Calculated properties

Ti2VAlC2 in P63mc by HSE06 → electronic DOS in a window of about ±0.4 eV centered on the Fermi energy 0.292 states/eV per atom
MnNiO2 in Cmmm by r2SCAN (remark: doubtful) → electronic DOS in a window of about ±0.4 eV centered on the Fermi energy 0.421 states/eV per atom, DOS spin polarization near EF 24.80 %, ω_max(Γ) of the simulation cell 514.9 cm⁻¹, largest local magnetic moment (spin contribution) 4.310 Bohr magnetons
SrFeRhP2 in I-4m2 by PBEsol → electronic DOS in a window of about ±0.4 eV centered on the Fermi energy 0.458 states/eV per atom, ω_max(Γ) of the simulation cell 429.2 cm⁻¹
V3PtS3Se5 in P3m1 by r2SCAN → electronic DOS in a window of about ±0.4 eV centered on the Fermi energy 0.480 states/eV per atom, DOS spin polarization near EF 80.82 %, largest local magnetic moment (spin contribution) 1.288 Bohr magnetons
MnAg2AuS4 in I-42m by HSE06 → electronic DOS in a window of about ±0.4 eV centered on the Fermi energy 0.401 states/eV per atom, DOS spin polarization near EF 56.82 %, ω_max(Γ) of the simulation cell 326.6 cm⁻¹, largest local magnetic moment (spin contribution) 3.842 Bohr magnetons
ordered TiS0.25Te1.75 in P3m1, lattice fixed to that of Mo4STe7 by r2SCAN+rVV10 → electronic DOS in a window of about ±0.4 eV centered on the Fermi energy 0.624 states/eV per atom
ordered Pb2HgS1.5Se1.5 in C2/m by r2SCAN-L → electronic DOS in a window of about ±0.4 eV centered on the Fermi energy 0.110 states/eV per atom
V10CoNi in C2/m by PBEsol → electronic DOS in a window of about ±0.4 eV centered on the Fermi energy 1.179 states/eV per atom, modulus of rigidity (Hill average) 62.85 GPa, E_VRH 171.6 GPa, ω_max(Γ) of the simulation cell 311.9 cm⁻¹, Poisson's ratio (Hill) 0.365, speed of sound (longitudinal, polycrystalline) 6.493 km s⁻¹
LaMnRuP2 in I-4m2 by HSE06 → electronic DOS in a window of about ±0.4 eV centered on the Fermi energy 0.374 states/eV per atom
CaFe2SiP in I4mm by HSE06 → electronic DOS in a window of about ±0.4 eV centered on the Fermi energy 0.367 states/eV per atom, ω_max(Γ) of the simulation cell 445.9 cm⁻¹
HfW3Se7Te in P3m1 by HSE06+D3(BJ) → electronic DOS in a window of about ±0.4 eV centered on the Fermi energy 0.098 states/eV per atom
YbAg2Si2 in Fmmm by TPSS → electronic DOS in a window of about ±0.4 eV centered on the Fermi energy 0.272 states/eV per atom
HfCo2Al in I4/mmm by HSE06 → electronic DOS in a window of about ±0.4 eV centered on the Fermi energy 0.511 states/eV per atom, DOS spin polarization near EF -27.02 %, largest local magnetic moment (spin contribution) 1.681 Bohr magnetons
Ta2TiCo9 in P-3m1, -3% biaxial strain in the (0001) plane by PBEsol → electronic DOS in a window of about ±0.4 eV centered on the Fermi energy 1.120 states/eV per atom, strain energy 41.07 meV atom⁻¹, mean biaxial stress (tension positive) -20.65 GPa
La6Sb3Se2S in C2/m, +3% strain along the [010] axis, no transverse cell relaxation by PBEsol → electronic DOS in a window of about ±0.4 eV centered on the Fermi energy 0.483 states/eV per atom, strain energy 12.52 meV atom⁻¹, tension-positive uniaxial stress 4.140 GPa
Mo3As2P in P-62c by HSE06 → electronic DOS in a window of about ±0.4 eV centered on the Fermi energy 0.325 states/eV per atom, modulus of rigidity (Hill average) 136.1 GPa, E_VRH 339.6 GPa, ω_max(Γ) of the simulation cell 381.7 cm⁻¹, energy of mixing ΔE_mix (reference states: MoP and MoAs, both in space group P-6m2) 20.92 meV atom⁻¹, Poisson's ratio (Hill) 0.247
SrNiAgSi2 in F222 by vdW-DF-cx → electronic DOS in a window of about ±0.4 eV centered on the Fermi energy 0.562 states/eV per atom
IrSnTe4 in P-1 by LDA → electronic DOS in a window of about ±0.4 eV centered on the Fermi energy 0.417 states/eV per atom
Ta2CO in P4/mmm by HSE06 → electronic DOS in a window of about ±0.4 eV centered on the Fermi energy 0.347 states/eV per atom
Nb3Pd in Cmmm by r2SCAN+SOC → electronic DOS in a window of about ±0.4 eV centered on the Fermi energy 0.852 states/eV per atom
ordered K0.25Rb0.75HPo in Imm2 by PBEsol → electronic DOS in a window of about ±0.4 eV centered on the Fermi energy 0.419 states/eV per atom
Ba2TiMn3As4O2 in Fmmm by PBEsol (remark: not the ground state) → electronic DOS in a window of about ±0.4 eV centered on the Fermi energy 0.562 states/eV per atom, DOS spin polarization near EF -15.48 %, modulus of rigidity (Hill average) 41.49 GPa, E_VRH 105.1 GPa, ω_max(Γ) of the simulation cell 563.1 cm⁻¹, largest local magnetic moment (spin contribution) 2.750 Bohr magnetons
La3YPSbBi2 in Pm by r2SCAN → electronic DOS in a window of about ±0.4 eV centered on the Fermi energy 0.151 states/eV per atom, ω_max(Γ) of the simulation cell 202.8 cm⁻¹, energy of mixing ΔE_mix (reference states: La4PSbBi2 and Y4PSbBi2, both in space group P2/m) 5.603 meV atom⁻¹
Ti3TaNb2W3Al3 in Cmm2 by TM → electronic DOS in a window of about ±0.4 eV centered on the Fermi energy 0.570 states/eV per atom
Fe2Sb2O7 in C2/m by PBEsol+SOC (remark: not the ground state) → electronic DOS in a window of about ±0.4 eV centered on the Fermi energy 0.493 states/eV per atom, largest local magnetic moment (spin contribution) 3.704 Bohr magnetons, magnitude of the largest atomic orbital magnetic moment 0.061 Bohr magnetons
CaLa2CSn in P4/mmm by HISS → electronic DOS in a window of about ±0.4 eV centered on the Fermi energy 0.137 states/eV per atom
TaVCu6Zn4 in I4/mmm by r2SCAN+SOC → electronic DOS in a window of about ±0.4 eV centered on the Fermi energy 0.472 states/eV per atom
TiNb2Ni3 in P4/mmm by HSE12s (remark: doubtful: it relaxed to a cell whose proportions differ from the given one's by over 8%) → electronic DOS in a window of about ±0.4 eV centered on the Fermi energy 0.661 states/eV per atom
WN in P63mc by PBEsol → electronic DOS in a window of about ±0.4 eV centered on the Fermi energy 0.394 states/eV per atom
WTiSiGe3 in C2 by PBEsol → electronic DOS in a window of about ±0.4 eV centered on the Fermi energy 0.430 states/eV per atom
PbGe5 in P63mc by HSE06 → electronic DOS in a window of about ±0.4 eV centered on the Fermi energy 0.115 states/eV per atom
ordered LaW2Si0.5Ge1.5C in I4mm, uniaxial [110] strain of -0.8% by r2SCAN → electronic DOS in a window of about ±0.4 eV centered on the Fermi energy 0.405 states/eV per atom, strain energy 1.342 meV atom⁻¹, tension-positive uniaxial stress -3.112 GPa